Calculations on Mo<sub>3</sub>Ag (space group Pm-3n) with HSE06 yield a lowest optical-branch frequency at the BZ center (negative for an imaginary mode) of 90.09 cm⁻¹.
With PBEsol, we obtain for CaScLi<sub>2</sub>Ga<sub>2</sub> (space group P-3m1) (+4.5% (0001) biaxial strain) (remark: without LO-TO splitting) a highest Γ-point phonon frequency of 351 cm⁻¹.
Calculations on Ni<sub>2</sub>SeO (space group Fmmm) with r2SCAN+rVV10 yield a near-Fermi-level density of states (DOS, window half-width ≈ 0.4 eV) of 0.655 states/eV per atom.
With PBEsol, we obtain for MgZr<sub>3</sub> (space group Pmmn) a lowest optical-branch frequency at the BZ center (negative for an imaginary mode) of 67.15 cm⁻¹, an electron-phonon coupling strength λ of 0.431 and a mean free path l<sub>e</sub> of conduction electrons at 300 K of 2.663 nm.
With r2SCAN, we obtain for HfZr<sub>5</sub>N<sub>6</sub> (space group P-6m2) an a-axis lattice constant of 3.178 Å, a c of 16.44 Å, a ρ of 8.298 g/cm^3 and an average nearest-neighbour interatomic distance of 2.286 Å.
With PBEsol, we obtain for ZrPtGe (space group F-43m) an electron band mass of 1.11 m₀.
With r2SCAN+D3(BJ), we obtain for GaAlInB<sub>2</sub>N<sub>5</sub> (space group Cm) (-1.6% (001) biaxial strain) an ε<sub>∞</sub> (isotropic average) of 5.465 and a mean long-wavelength refractive index of 2.338.
With PBEsol, we obtain for Mg2Au4SeS7 (space group P1) (remark: doubtful) a directionally averaged hole effective mass (harmonic mean) of 0.955 m₀.
With PET-OMat-S (machine-learned potential), we obtain for Pt<sub>2</sub>CdGa<sub>2</sub> (space group P-3m1) (remark: without LO-TO splitting) a highest Γ-point phonon frequency of 201 cm⁻¹.
With OFR2, we obtain for B<sub>4</sub>P<sub>2</sub>AsSb (space group R3m) (at 3 gigapascals) an average volume per atom of 13.5 Å³ per atom.
With TASK, we obtain for ordered In<sub>0.8</sub>Ga<sub>0.2</sub>As<sub>0.4</sub>P<sub>0.6</sub> (space group R3m) an electron band mass of 0.11 m₀.
Calculations on InGaAsSb (space group P4mm) (-0.75% biaxial strain in the (001) plane) with PBEsol yield a theoretical band gap of 0.00 eV.